DFT (PBEsol) run on SrAlSnH (space group P3m1) (remark: without LO-TO splitting) finished: ω_max(Γ) = 1264 cm⁻¹